DFT results

r2SCAN gives lithium hexafluoroaurate in #148 ((0001)-plane biaxial strain: +1.6%, cell clamped out of plane) a lowest optical phonon at the zone centre (negative if imaginary) of 115.6 cm⁻¹.
PBE+D3(BJ) gives indium nitride a lowest optical phonon at the zone centre (negative if imaginary) of 77.90 cm⁻¹.
MACE-MPA-0 (machine-learned potential) predicts that Mg<sub>2</sub>O<sub>6</sub>SiSn in #146 has a lowest optical phonon at the zone centre (negative if imaginary) of 190.2 cm⁻¹.
optB88-vdW predicts that Y<sub>4</sub>Bi<sub>3</sub>Sb (yttrium bismuth antimonide) in #221 has a lowest optical phonon at the zone centre (negative if imaginary) of 51.17 cm⁻¹.